Computed values

r²SCAN-D4//ωB97X-D3(BJ) predicts that the product complex of the gas-phase ligand exchange Mo(N(CH3)2)4 + AlH3 → MoH(N(CH3)2)3 + AlH2(N(CH3)2) (singlet spin state) (remark: not checked against measurements) has a H − H(separated reactants) at 298 K of -140.7 kJ mol⁻¹. DFT-r2SCAN predicts that a periodically ordered alloy containing 1 Mg_In per 8 In lattice sites in InP (indium(III) phosphide) (F-43m) (In7MgP8 (F-43m), uncharged cell, stretched in the [111] direction with all other strains free to relax) has a relative change in volume ΔV/V0 under 1% tensile strain of 0.4 %, a relative change in volume ΔV/V0 under 2.5% tensile strain of 1.1 %, a relative change in volume ΔV/V0 under 5% tensile strain of 2.2 %, a relative change in volume ΔV/V0 under 7.5% tensile strain of 3.6 %, a relative change in volume ΔV/V0 under 10% tensile strain of 5.1 % and a relative change in volume ΔV/V0 under 12.5% tensile strain of 6.8 %. DFT-r2SCAN predicts that an O atom (bonded to 2 In and 2 Zn; 2.67 Å from the defect) at an O vacancy (charge 0; the missing O was bonded to 4 Zn; nearest metals Zn at 1.6 Å, Zn at 1.7 Å, Zn at 1.8 Å, Zn at 2.4 Å and Zn at 3.4 Å) in a-InZnO (In:Zn = 1:2) (remark: not checked against measurements; a learned potential made the glass; with the core hole its sign may differ) has an O 1s binding energy shift without final-state effects, relative to the O average in the defect-free film of 0.06 eV and an initial-state O 1s core-level shift (CLS) from the same atom's binding energy in the pristine structure of 0.03 eV. harmonic transition-state theory on RPBE//rev-vdW-DF2 gives the reaction Ru(PhEt)(chd)* → Ru(chd)* + PhEt* on Ru(10-15) precovered with 1.2 PhEt per nm² (1.69 nm² cell, PhEt: ethylbenzene, chd: 1,3-cyclohexadiene) (remark: the saddle has no imaginary mode on a rigid slab; may be too fast, as any rise to the separated fragments isn't counted) a log10 of the reactive sticking coefficient at 300 °C, neglecting site blocking by the layer of 0.0. RPBE//r²SCAN+rVV10 gives the reaction Ge-O-H* + SiMe3(NMe2) → Ge-O-SiMe3* + HNMe2 (next cycle's ligand exchange; following O-H* + GeCl4 → O-GeCl3* + HCl and then O-GeCl3* + H2O → O-GeCl2(OH)* + HCl and then O-GeCl2(OH)* + H2O → O-GeCl(OH)2* + HCl and then O-GeCl(OH)2* + H2O → O-Ge(OH)3* + HCl; the grafted Ge is bonded to one O of the surface) on α-cristobalite SiO2(101) at a hydroxyl coverage of 4.9 nm⁻² (one OH per silanol Si) (cell area 1.63 nm²) (remark: r2SCAN+rVV10 missed its lab check on barriers) a reaction barrier with respect to the adsorbed initial state of 0.70 eV, an ETS relative to the separated reactants of 0.69 eV and a reverse barrier height measured from the adsorbed product state of 1.04 eV. PBEsol + Boltzmann transport with a constant relaxation time gives Co2PdTa4Se12 (cobalt palladium tantalum selenide) (C2/m) (r2SCAN-relaxed structure, b < a < c) (remark: the same calculation in r2SCAN missed its lab check on Hall coefficients for a constant mean free path; without dispersion, so weakly bound layers or chains may lie too far apart; its Fermi surface is small, so slight doping could change this greatly; may not be converged; so anisotropic that a polycrystal's value can lie far from the mean; numerically unsure, as it hardly conducts in one direction) a directional mean of the ordinary Hall coefficient for ωcτ ≪ 1 at 295 K (RH < 0 for electrons) of -198 ×10⁻¹⁰ m³/C. RPBE//rev-vdW-DF2 gives the reaction Ti(CH3)2Cp2* → Ti(CH3)Cp2* + CH3* on Si-terminated C54-TiSi2(111) precovered with 13.2 H per nm² (1.82 nm² cell) (remark: the layer has a lower arrangement that the search missed; the surface itself rearranges; counts from the reactant's rearranged layer; the top may be too high, as its layer is in a higher form than the reactant's; the search may have missed a lower arrangement of the layer; may include a further rebuilding of the surface; only an estimate, as no saddle converged) a change in transition-state energy from the clean surface, with both energies relative to the gas of 0.67 eV. PBEsol on rescaled r²SCAN geometries gives the bound N–vacancy pair, with the vacancy on the P site, in MoP (molybdenum monophosphide) (P-6m2) (nearest neighbors of N: 6 Mo) (remark: not checked against measurements) a ZPE-uncorrected E_bind(N_i–vacancy) with attraction taken as positive of 3.63 eV and a N–vacancy binding energy (relative to interstitial N, positive for attraction, with r2SCAN ZPE correction) of 3.70 eV. PBEsol with a finer k-mesh on r²SCAN+rVV10 geometries gives a short-circuited metal-insulator-metal stack (metal: Al(111), insulator: wurtzite Al0.86Sc0.14N(0001)) (8 cation layers thick, ordered alloy with minority cations in zigzag chains, fcc Al strained to match the film, abrupt interfaces, single domain) (remark: the same calculation in HSE06 missed its lab check; an electrode reconstructed) an electron barrier height for polarization directed away from the interface of 1.04 eV, a Schottky barrier for electrons ΦBn (P toward the contact) of 1.26 eV, a hole injection barrier at the electrode from which the polarization points away of 2.39 eV and a p-type Schottky barrier with polarisation pointing towards the interface of 2.16 eV. r²SCAN+rVV10 predicts that the band of the symmetric Si-Cl stretch of Cl bonded to Si (mixed with the skeletal bend at Si bonded to two Cl, O and Si; the 3rd highest in wavenumber of 3 such; one mode per cell) at the reacting site before the step O-Si(SiCl3)Cl2* + H2O → O-Si(SiCl3)Cl(OH)* + HCl (earlier: Si2Cl6 binds at O-H and loses Cl as HCl; SiCl3 = trichlorosilyl) on InGaZnO4 (amorphous, surface OH: 6.9 nm⁻²) (1.2 nm² surface cell) (remark: one small patch, and a learned potential made the glass) has a bond length averaged over the stretching bonds of 2.054 Å, a k∥ (Cartesian, interatomic, along the bond) of 14.1 eV/Å² and a contribution of the assigned motion to the band of 39 %. DFT-r2SCAN gives cobalt on the aluminum sublattice at a threading edge dislocation with b = 1/3⟨11-20⟩ in AlN (aluminium nitride) (P63mc) (Burgers vector 1/3⟨11-20⟩, line along [0001], glide plane (1-100), core structure: 4 ring, one defect per 10.0 Å of line) a dNN(Co), bulk, q = -1 of 2.01 Å, a Löwdin atomic charge on Co in the bulk (q = -1) of 1.23 e and a Hirshfeld moment on the Co atom in the bulk crystal (q = -1) of 2.48 μ_B. HISS predicts that Ge on Si's site near the interface of HfO2/SiO2 on Si(001) (0.7 Å into the amorphous SiO2 from interface 2, the first interface of SiO2 with HfO2, at a site bonded to 4 O) (remark: one site in one model; includes a wider rearrangement of the stack; not converged with the cell's size; the same calculation in HSE06 missed its lab check) has a U_eff (q = -1) of -1.26 eV. PBEsol on HSE06 geometries gives a nearest-neighbor Zr_Hf–Ti_Hf pair in polar orthorhombic hafnium dioxide (Pca21) (charge +1, spin 1/2, about C1 symmetry, nucleus: Zr with 7 O at 2.01 to 2.51 Å, part of the defect, 4.68 Å from the atom with the most spin) (remark: hardly checked against measurements for such a metal; a lower, rearranged state exists; the electron may be partly the host's own; the isotropic part lacks core polarization) a ⁹¹Zr anisotropic hyperfine coupling constant b (A∥ = a + 2b) of -1.31 MHz. optB88-vdW//rev-vdW-DF2 predicts that Al(CH3) adsorbed on Al/Cu-terminated θ-CuAl2(101) (remark: the same calculation in rev-vdW-DF2 missed its lab check) has a formation energy, ΔE_form, using solid Al, CH4 gas and H2 gas as references of 0.17 eV. DFT-HSE06 gives Ca on Zr's site next to Cl on O's site in monoclinic ZrO2 (P21/c) (charge 0, spin 1/2, on the O site with 3 Zr at a mean 2.09 Å, about C1 symmetry, nucleus: Ca with 6 O at 2.17 to 2.44 Å and 1 Cl at 2.59 Å, part of the defect, 2.31 Å from the atom with the most spin) (remark: this charge is never the stable one; the isotropic part lacks core polarization) a smallest-magnitude principal value of the ⁴³Ca hyperfine tensor of 1.95 MHz, a middle principal ⁴³Ca hyperfine interaction constant by absolute value of 2.99 MHz and a principal ⁴³Ca hyperfine coupling largest in magnitude of 3.14 MHz. RPA@PBEsol//r²SCAN+rVV10 predicts that the reaction O(surface) + 2 HCl(g) → 2 Cl(surface) + H2O(g) on initially clean α-Al2O3(0001) after 1:2 replacement of oxygen by chlorine (2.9 O nm⁻² replaced) (1.37 nm² supercell) (remark: not checked against measurements; a rebuilt layer, which a real surface needn't reach) has a coverage-averaged reaction energy, 0 → this coverage of -1.55 eV. G0W0@ωB97X-D3(BJ)//ωB97X-D3(BJ) predicts that gaseous InBr3(OMe2) (name: tribromo(dimethyl ether)indium) (remark: not checked against measurements) has an ionisation energy of occupied level 2, counted from the highest, degenerate levels grouped of 10.5 eV, an ionisation energy of occupied level 3, counted from the highest, degenerate levels grouped of 10.9 eV, an ionisation energy of occupied level 4, counted from the highest, degenerate levels grouped of 11.7 eV, an ionisation energy of occupied level 5, counted from the highest, degenerate levels grouped of 11.8 eV, an ionisation energy of occupied level 6, counted from the highest, degenerate levels grouped of 12.3 eV and an ionisation energy of occupied level 7, counted from the highest, degenerate levels grouped of 13.4 eV. HSE06 ΔSCF on r²SCAN geometries gives a nearest-neighbor B_Si–B_C pair in 4H-carborundum (P63mc) (4H polytype, charge 0, on the C site with 4 Si at 1.89 Å and the Si site with 4 C at 1.89 to 1.90 Å, atom: B with 3 C at 1.64 to 1.65 Å, part of the defect) (remark: such values missed their lab check, which had only other elements) a B 1s BE shift referenced to the boron-on-silicon defect with charge -1 of 1.02 eV. PW6B95-D3(BJ)//ωB97X-D3(BJ) gives the gas-phase formation of Zn(C2H5)(OOH) and C2H6 from Zn(C2H5)2 and H2O2 by protonolysis (remark: the same calculation in ωB97M-V missed its lab check on activation energies) an activation enthalpy at 298 K relative to the separated reactants on the singlet surface of 51.6 kJ mol⁻¹. harmonic transition-state theory on rev-vdW-DF2 gives the splitting of surface-bound AlH(CH3)2 into surface-bound Al(CH3)2 and H on the Al/Ir-terminated (110) face of IrAl already carrying 9.8 adsorbed fluorine atoms per square nanometer (supercell area of 1.02 nm²) (remark: this method missed its lab check on clean surfaces' barriers; the surface itself rearranges; an adsorbed state may be short-lived; the layer has a lower arrangement that the search missed; the saddle has no imaginary mode on a rigid slab; the layer rearranges into a higher form than its reference, and a lower one may exist; the search may have missed a lower arrangement of the layer; may include a further rebuilding of the surface) a common logarithm of the rate constant of the back reaction in s⁻¹ per site, at 300 °C and unit coverages of 9.1. harmonic transition-state theory on optB88-vdW//rev-vdW-DF2 predicts that the reaction Rh(CH2CHCHCH2)(Cp)* → Rh(cyclo[CCHCHCHCH])(CH2CHCHCH2)* + H* on Rh(111) precovered with 1.9 (Cp) per nm² (supercell area of 1.57 nm²) (remark: the same calculation in rev-vdW-DF2 missed its lab check on clean surfaces' barriers; may be too fast, as any rise to the separated fragments isn't counted) has a log10 of the reactive sticking coefficient at 300 °C, neglecting site blocking by the layer of 0.0. DD-r²SCAN gives a H_i center in c-boron nitride (μ_tot(q = 0) = 1 μB, μ_tot(q = -1) = 0 μB, q = -1 in a metastable atomic configuration) (remark: such values missed their lab check) a spectral width of the emission at T = 0 K (h⁺ capture, initial q = -1) of 0.83 eV. DFT-HSE06 gives Si on As's site next to Zn on Ga's site in zinc-blende GaAs (F-43m) (charge -1, spin 1/2, about C3v symmetry, nucleus: As with 4 Ga at 2.45 to 2.46 Å, 8.05 Å from the atom with the most spin, mean of 3 alike) an arsenic-75 quadrupolar coupling constant CQ of -3.05 MHz, an asymmetry parameter η of 0.25, a spin-up minus spin-down electron count in the atom's Voronoi cell of 0.012 electrons and a p-orbital spin population in the atom's PAW sphere of 0.007 electrons. r²SCAN+rVV10 predicts that a Si dangling bond (backed by two Si and one Ge, a centre of the Pb family) near the interface of SiO2 on Si0.75Ge0.25(001) coherently strained to Si (0.9 Å into the Si0.75Ge0.25 from interface 1, total charge 0, reaction: Si• + H2S → Si-SH + H) (remark: one path at one site in one model; the released atom ends up bonded, not free; not checked against measurements) has a forward barrier height of 0.42 eV, a reverse reaction barrier of 0.92 eV and an EFS − EIS of -0.50 eV. HSE06-D3(BJ)//r²SCAN+rVV10 gives the reaction NH3(g) + C2H5* → NH2* + C2H6(g) (exchange with a surface group; the molecule's H atom bonds to the surface group's C atom, and the rest of the molecule stays on the surface) at a surface In atom on (0001) surface of InN, hydrogen-terminated away from the reaction site (θ(H) = 3/4, H adsorbed on a neighbouring In atom, in-plane cell area 1.30 nm²) (remark: not checked against measurements) an energy barrier measured from the adsorbed state of 1.51 eV, a transition state energy with respect to the isolated reactants of -0.08 eV and a reverse reaction barrier relative to the adsorbed product state of 0.52 eV. DFT-r2SCAN predicts that Mn on Pb's site in tetragonal PbTiO3 (P4mm) has a Bader charge of the Mn atom in charge state +1 of 1.71 e. LAK on r²SCAN geometries gives an O atom (bonded to 4 In at 2.15 to 2.28 Å) in a-InGaO (In:Ga = 3:1) (non-defective cell, melt-quench realization 6) (remark: such values missed their lab check; a learned potential made the glass) a nuclear quadrupole coupling constant C_Q of ¹⁷O of 2.76 MHz. HSE06 ΔSCF on r²SCAN+rVV10 geometries predicts that a surface Ti atom (bonded to 6 O, and to O of the adsorbate; 3.9 Å below the adsorbate-free surface's top heavy atom) beside adsorbed atomic O on OH-terminated anatase TiO2(001) (4.7 terminal OH nm⁻²) (adsorbed at an areal density of 0.78/nm²) (remark: the real surface's full reconstruction is left out; its calibration, in a metal, may not carry over; a bond of the surface opens; less sure for a transition metal in a compound) has a Ti 2p3/2 core ionization energy (relative to the vacuum level of the surface with no adsorbate, calibrated using one experimental peak) of 463.75 eV. HSE06 ΔSCF predicts that a C atom (bonded to 3 Si at 1.79 to 1.80 Å; 2.1 Å from the defect's centre; 3.6 Å into the 4H-SiC from the interface) at a Si vacancy (charge -2; spin moment 2 μB; 5.3 Å into the 4H-SiC from the interface) in a stack of SiO2/4H-SiC(11-20) interface (remark: atoms' shifts narrowly missed their lab check; one small model of the interface; the mean of any spin-split line) has a C 1s CLS vs. the same atom with the defect absent of -2.71 eV. harmonic transition-state theory on RPBE//rev-vdW-DF2 predicts that the reaction Ni(acac)2* → Ni(CH3C(O)CC(CH3)O)(acac)* + H* on Al/Ni-terminated NiAl(110) precovered with 4.9 C2H5 per nm² (1.64 nm² cell, acac: acetylacetonate) (remark: may be too fast, as any rise to the separated fragments isn't counted) has a log10 of the reactive sticking coefficient at 300 °C, neglecting site blocking by the layer of -48.7. rev-vdW-DF2 gives a single Mg adatom on Si(100)-(2×1), with one OH and one H on each dimer, and every OH on the same side of the row (remark: the same calculation in r2SCAN+rVV10 missed its lab check on barriers; the adatom is only metastable, as it can react with the surface; the search for paths was incomplete; a saddle lies slightly off the traced path) a minimum activation energy for surface diffusion by hopping of 0.459 eV and a second-lowest directional hopping barrier for surface diffusion of 0.561 eV. DFT-r2SCAN predicts that Sn-doped Σ5 (210)[001] symmetric tilt grain boundary of bcc W (one segregated atom for every 0.90 nm² of boundary) (remark: not checked against measurements) has a free-surface segregation energy, ΔE_seg^FS, relative to substitutional solute in bulk W, with the solute where cleavage leaves it (negative = segregation favored) of -3.02 eV.